Calculated properties

NiAs-type MoN, under +6.75% shear between [11-20] and [0001]
functional: PBE
electronic DOS in a window of about ±0.2 eV centered on the Fermi energy: 0.484 states/eV per atom
mean Fermi velocity ⟨vF⟩: 6.554 10⁵ m/s

ThIrCd [P-62m, #189]
functional: LDA
electronic DOS in a window of about ±0.2 eV centered on the Fermi energy: 0.757 states/eV per atom

Ta2W2CN [P2/m, #10], [100] axis strained uniaxially by -0.75%
functional: r²SCAN
electronic DOS in a window of about ±0.2 eV centered on the Fermi energy: 0.420 states/eV per atom
E_strained − E_unstrained: 0.644 meV per atom
stress along the uniaxial loading direction (positive for tension): -2.084 GPa

NbIr [Pmma, #51]
functional: SCAN
electronic DOS in a window of about ±0.2 eV centered on the Fermi energy: 0.876 states/eV per atom
mean Fermi velocity ⟨vF⟩: 4.336 10⁵ m/s

Sr2MgBiO6 [Fm-3m, #225]
functional: r²SCAN
electronic DOS in a window of about ±0.2 eV centered on the Fermi energy: 0.609 states/eV per atom
shear modulus (VRH average): 57.85 GPa
E_Hill: 149.3 GPa
elastic modulus C11: 225.7 GPa
elastic modulus C12: 65.02 GPa
elastic modulus C44: 46.33 GPa

NbSnS2 [P63/mmc, #194], external pressure of 3 GPa
functional: PBEsol
electronic DOS in a window of about ±0.2 eV centered on the Fermi energy: 0.300 states/eV per atom

osbornite (TiN), ε_biax = +2.25% in the (001) plane
functional: optB86b-vdW
electronic DOS in a window of about ±0.2 eV centered on the Fermi energy: 0.448 states/eV per atom
mean Fermi velocity ⟨vF⟩: 6.675 10⁵ m/s
E_strained − E_unstrained: 18.48 meV per atom
⟨σ∥⟩ (tension positive): 13.60 GPa

zinc-blende GaBi [F-43m], on the lattice of GaSb
functional: LDA
electronic DOS in a window of about ±0.2 eV centered on the Fermi energy: 0.093 states/eV per atom

Sn2GeSi [Pmm2, #25], ε_biax = +0.5% in the (001) plane
functional: LDA
electronic DOS in a window of about ±0.2 eV centered on the Fermi energy: 0.060 states/eV per atom
E_strained − E_unstrained: 0.328 meV per atom
⟨σ∥⟩ (tension positive): 0.475 GPa

HfWZr2Si4 [Pm, #6], [010] axis strained uniaxially by -2%
functional: PBEsol
electronic DOS in a window of about ±0.2 eV centered on the Fermi energy: 0.450 states/eV per atom
E_strained − E_unstrained: 3.059 meV per atom
stress along the uniaxial loading direction (positive for tension): -3.184 GPa

Zr5C3Si2 [C2/m, #12], external pressure of 3 GPa
functional: optB88-vdW
electronic DOS in a window of about ±0.2 eV centered on the Fermi energy: 0.286 states/eV per atom

A15 V3Si [Pm-3n], +1.5% biaxial strain in the (001) plane
functional: PBE
remark: doubtful: the average over energy may be far from the value at the Fermi level itself, and can even change the other way
electronic DOS in a window of about ±0.2 eV centered on the Fermi energy: 1.401 states/eV per atom

WNb3 [R-3m]
functional: r²SCAN
electronic DOS in a window of about ±0.2 eV centered on the Fermi energy: 1.095 states/eV per atom
mean Fermi velocity ⟨vF⟩: 5.756 10⁵ m/s

LiGaTe2 [R3m, #160]
functional: rev-vdW-DF2
remark: doubtful
electronic DOS in a window of about ±0.2 eV centered on the Fermi energy: 0.067 states/eV per atom

PbSrSn2Se6 [Imm2, #44]
functional: PBEsol
electronic DOS in a window of about ±0.2 eV centered on the Fermi energy: 0.267 states/eV per atom

AuAgHg6 [R-3m, #166]
functional: revPBE
electronic DOS in a window of about ±0.2 eV centered on the Fermi energy: 0.320 states/eV per atom

LiWO3 [R-3c, #167], same cell size and shape as LiOsO3
functional: PBEsol
electronic DOS in a window of about ±0.2 eV centered on the Fermi energy: 0.296 states/eV per atom
shear modulus (VRH average): 92.11 GPa
E_Hill: 240.4 GPa
elastic modulus C11: 349.1 GPa
elastic modulus C12: 110.9 GPa
elastic modulus C13: 163.6 GPa

PdTa2S5Se, free-standing 2D crystal, +3% uniaxial strain along the shortest lattice vector
functional: PBEsol
electronic DOS in a window of about ±0.2 eV centered on the Fermi energy: 0.159 states/eV per atom
E_strained − E_unstrained: 8.984 meV per atom
uniaxial stress (tension positive): 2.851 N/m

MgSiSb2 [R3m, #160]
functional: PBE
electronic DOS in a window of about ±0.2 eV centered on the Fermi energy: 0.347 states/eV per atom
mean Fermi velocity ⟨vF⟩: 3.416 10⁵ m/s

Si7C [P-43m, #215]
functional: LDA
electronic DOS in a window of about ±0.2 eV centered on the Fermi energy: 0.061 states/eV per atom
shear modulus (VRH average): 77.28 GPa
E_Hill: 189.2 GPa
elastic modulus C11: 192.8 GPa
elastic modulus C12: 75.20 GPa
elastic modulus C44: 92.81 GPa

NiSi2 [Fm-3m, #225], (001) biaxial strain, ε∥ = +1.5%, ε⊥ = 0
functional: LDA
electronic DOS in a window of about ±0.2 eV centered on the Fermi energy: 0.309 states/eV per atom
mean Fermi velocity ⟨vF⟩: 6.978 10⁵ m/s
E_strained − E_unstrained: 6.185 meV per atom
⟨σ∥⟩ (tension positive): 4.903 GPa

Pd3Ta [I4/mmm, #139], same cell size and shape as Pd3Cu
functional: AM05
electronic DOS in a window of about ±0.2 eV centered on the Fermi energy: 0.325 states/eV per atom
mean Fermi velocity ⟨vF⟩: 5.667 10⁵ m/s

Cd4SSe3 [Pmmm, #47]
functional: PBEsol
remark: doubtful
electronic DOS in a window of about ±0.2 eV centered on the Fermi energy: 0.158 states/eV per atom

TaMoN2Br2 [P-6m2, #187]
functional: PBE
electronic DOS in a window of about ±0.2 eV centered on the Fermi energy: 0.483 states/eV per atom

TaW2MoC4 [Amm2, #38], same cell size and shape as TaW2MoN4
functional: BLYP
electronic DOS in a window of about ±0.2 eV centered on the Fermi energy: 0.355 states/eV per atom

NbMoSe4 [Cm]
functional: LDA
electronic DOS in a window of about ±0.2 eV centered on the Fermi energy: 0.567 states/eV per atom

Bi [P4/nmm, #129]
functional: r²SCAN
remark: doubtful
electronic DOS in a window of about ±0.2 eV centered on the Fermi energy: 0.559 states/eV per atom
mean Fermi velocity ⟨vF⟩: 13.92 10⁵ m/s

GdCo2GeSi [I4mm]
functional: SCAN
electronic DOS in a window of about ±0.2 eV centered on the Fermi energy: 0.487 states/eV per atom
near-EF spin polarization: 6.71 %
maximum local spin moment: 6.925 μ_B

MnPdPt3Ni3 [P4mm, #99]
functional: r²SCAN
electronic DOS in a window of about ±0.2 eV centered on the Fermi energy: 0.771 states/eV per atom
near-EF spin polarization: -38.47 %
maximum local spin moment: 3.761 μ_B

GeSi3C3Sn [Pm, #6], ε_biax = -2.4% in the (010) plane
functional: PBE+D3(BJ)
electronic DOS in a window of about ±0.2 eV centered on the Fermi energy: 0.045 states/eV per atom

PNbO4 [Cmmm, #65]
functional: LDA
remark: doubtful
electronic DOS in a window of about ±0.2 eV centered on the Fermi energy: 0.098 states/eV per atom

Pb3ZnSe4 [R-3m], at 6 GPa
functional: PBEsol
remark: doubtful
electronic DOS in a window of about ±0.2 eV centered on the Fermi energy: 0.041 states/eV per atom